- CoCrAs [P-62m]: r2SCAN calculated band gap 0.0 eV
- CdSiN2 [Pna21], start: r²SCAN: GW (G0W0@r2SCAN) calculated band gap 3.1 eV